First-principles data

Crystal; Case; Theory; Remark; ¹⁷O C_Q [MHz]; Electric-field-gradient (EFG) asymmetry η
low-density a-InGaZnO₄ model with ρ = 5.24 g·cm⁻³; "O atom (neighbours Ga at 1.89 Å (which has 4 O), In at 2.03 Å (4 O), Zn at 2.09 Å (4 O); 2.01 Å from the defect) at an O vacancy (charge 0; the missing O was bonded to 1 In, 2 Ga and 1 Zn; nearest metals Zn at 1.7 Å, Ga at 1.8 Å, Ga at 1.9 Å, In at 2.5 Å and Zn at 3.7 Å)"; HSE06 on r²SCAN geometries; "such values missed their lab check; a learned potential made the glass; the sign means little, as η is near 1"; 5.27; 0.95